First-principles data

[RPBE ΔSCF on r2SCAN+rVV10 geometries] clean Cu(111), surface Cu atom (bonded to 9 Cu, and to S of the adsorbate; 0.1 Å above the adsorbate-free surface's top heavy atom; one of 4 alike) beside reacted Me2S2 (split into 2 × CH3S (on Cu)), adsorption density 1.14 nm⁻² (remark: its lab check passed, but had no case like this; other products may be lower): Cu 2p3/2 binding energy (referenced to the Fermi level, calibrated to one measured line) = 932.78 eV, Cu 2p3/2 binding energy shift relative to the substrate peak = -0.03 eV